monoclinic InGaAlTe₃ (Cm, No. 8) by rev-vdW-DF2 => average volume per atom 32.5 Å³/atom